DFT results

Calculations on Na2CoSe2 in Ibam with GGA-PBEsol (remark: not the ground state) yield a lattice constant a of 6.399 Å, a lattice constant b of 11.90 Å and a lattice constant c of 5.718 Å.

Calculations on In substituting for W in hexagonal WC in P-6m2 (1 in 18) with r²SCAN yield a lattice constant a of 2.932 Å, a lattice constant c of 2.838 Å, a mean distance from the doped site to its 6 nearest neighbours of 2.346 Å and a change in volume per atom of 1.401 %.

With r²SCAN, we obtain for a rubidium-for-potassium substitution in tetragonal KCuC$_{2}$ in P4$_{2}$/mmc (1 in every 8 substituted) a lattice constant a of 4.889 Å, a lattice constant c of 7.638 Å, a mean distance from the doped site to its 8 nearest neighbours of 3.239 Å and a change in volume per atom of 1.290 %.

Calculations on FeCoNi2 in P4/mmm with GGA-PBEsol yield a lattice constant a of 3.451 Å and a lattice constant c of 3.552 Å.